Computed values

[PBEsol] CrZnSn2O6 (space group R3): magnetization M = 0.33 Bohr magnetons per atom
[PBEsol+SOC] Na2ScMnSe4 (space group P2/m): magnetization M = 0.50 Bohr magnetons per atom
[PBEsol] Al2PdCuTi2 (space group C2/m): magnetization M = 0.32 Bohr magnetons per atom
[PBEsol] Co3MnB2 (space group Fmm2): magnetization M = 0.85 Bohr magnetons per atom